Computed values

Crystal, Case, Theory, Remark, "Change in apparent activation energy relative to the clean surface, both measured from the gas phase [eV]"
decomposition of surface-bound MoCl₅ to surface-bound MoCl₄ and Cl on Mo(110) with 10.7 coadsorbed O atoms per nm², lateral cell area: 1.12 nm², optB88-vdW//rev-vdW-DF2, "the same calculation in rev-vdW-DF2 missed its lab check on clean surfaces' barriers; the layer has a lower arrangement that the search missed; the layer rearranges into a higher form than its reference, and a lower one may exist; the clean surface's value is doubtful; further bonds break past the saddle", 4.13
reaction Ir(MeCp)(cod)* → Ir(cyclo[C(CH2)CHCHCHCH])(cod)* + H* on Ir(111) precovered with 1.2 (MeCp) per nm², "1.61 nm² cell, cod: 1,5-cyclooctadiene", rev-vdW-DF2, this method missed its lab check on clean surfaces' barriers; it binds differently on the clean surface, 0.40
reaction RuCp2* → Ru(Cp)* + (Cp)* on Ru(0001) precovered with 3.8 NH per nm², lateral cell area: 1.59 nm², rev-vdW-DF2, this method missed its lab check on clean surfaces' barriers; the saddle is mainly another motion than the bond's breaking; it binds differently on the clean surface; the clean surface's value is doubtful, 0.63
reaction Rh(acac)(cod)* → Rh(CH3C(O)CHC(CH2)O)(cod)* + H* on Rh(111) precovered with 10.2 Si per nm², "1.57 nm² cell, acac: acetylacetonate, cod: 1,5-cyclooctadiene", r²SCAN+rVV10//rev-vdW-DF2, "the same calculation in rev-vdW-DF2 missed its lab check on clean surfaces' barriers; the barrier may be far too high, as the path may not begin at the reactant's lowest pose; only an estimate, as no saddle converged; the slab's lower magnetic state isn't used; it binds differently on the clean surface", -0.04
the reaction CH3CCHCCH3* → CH3CCHCCH2* + H* on Al-terminated θ-CuAl2(001) precovered with 10.9 O per nm², 1.46 nm² cell, optB88-vdW//rev-vdW-DF2, "the same calculation in rev-vdW-DF2 missed its lab check on clean surfaces' barriers; the layer has a lower arrangement that the search missed; the barrier may be too high, as the path starts above the reactants' lowest state; the surface itself rearranges; the layer rearranges into a higher form than its reference, and a lower one may exist; may include a further rebuilding of the surface", 1.25